Calculated properties

With DFT (LDA), we obtain for a (11-20)-oriented surface of Cd$_{2}$Zn$_{3}$S$_{3}$Se$_{2}$ (#160) (5.9 Å thick film) a surface energy per unit area of 0.49 J/m^2. With PET-OMat-S (machine-learned potential), we obtain for Lu2Fe3NiB4C2 (C222) a mean atomic volume of 10.7 Å³/atom. With DFT-PBE, we obtain for LaSc$_{2}$BiO$_{6}$ (#146) (remark: doubtful: it includes the strain energy of another functional's geometry) a ΔH$_{f}$ of -2.91 eV/atom. Calculations on a sheet of Sn3S2Se4 (Cm) (2 layers) with HSE06@PBE (remark: doubtful) yield an IP of 6.59 eV. Calculations on a Zn$_{Al}$ center in B2 IrAl (1 out of 16) with DFT-r2SCAN yield a length of lattice vector a of 2.994 Å, a mean dopant-site bond length (CN = 8) of 2.619 Å and a ΔV$_{atom}$/V$_{atom}$ of -0.066 %. Calculations on a neutral Zn vacancy in ZnSnN2 (R3m) (28-atom cell, from the pure elements) with DFT-PBE yield a defect formation energy of 4.21 eV. Calculations on InSc$_{3}$N$_{4}$ (#25) (+2% biaxial strain in the (001) plane ({10-10} of the parent hexagonal lattice)) with DFT-PBE yield a length of lattice vector a of 3.819 Å, a cell length b of 4.669 Å and a c-axis length of 6.351 Å. Calculations on the (001) surface of ReSTe (F-43m) (15.1 Å film) with DFT-PBE (remark: doubtful: it includes the strain energy of another functional's geometry) yield a surface energy per unit area of 0.45 J/m^2. Calculations on ScTaO4 (Cmmm) with PBE0 yield a calculated lowest direct bandgap of 4.974 eV. Calculations on a (001)-oriented surface of B20 CoGe (#198) (9.3 Å thick film) with DFT-PBE yield a surface energy per unit area of 1.29 J/m^2. Calculations on an Al$_{Sn}$ center (site 3 of 3) in CuSn$_{3}$O$_{4}$ (#99) (16.7% Al-doped) with DFT (LDA) yield a density of states within about 0.4 eV of the Fermi energy of 0.097 states/eV per atom. Calculations on a C$_{N}$ center in w-BN (#186) ((0001)-oriented, in-plane biaxial strain of -0.75%, 1 of 18 sites doped) with MACE-MPA-0 (machine-learned potential) yield an energy of substitution of 3.12 eV. With DFT-PBEsol, we obtain for a slab model of the (10-10) surface of Ta$_{2}$C (thickness of about 11 Å, with substitution of the outermost Ta by W) a vacuum work function of 4.08 eV. With DFT-r2SCAN, we obtain for an Ir$_{Ni}$ center in Zr$_{3}$Ni$_{3}$Sb$_{4}$ (#220) (1 out of 12) a length of lattice vector a of 9.128 Å, a mean dopant-site bond length (CN = 8) of 2.720 Å and a ΔV$_{atom}$/V$_{atom}$ of 1.174 %. With DFT-PBE, we obtain for Al substituting for In in YScInN3 (Imm2) (1 in 5) a calculated widest band gap in the vicinity of the Fermi level of 1.217 eV and a calculated ε(lowest unoccupied) − ε(highest occupied) of 1.217 eV. With PBE+D3(BJ), we obtain for the (11-20) surface of InGaSbAs (R3m) (4.3 Å film) an IP of 4.92 eV.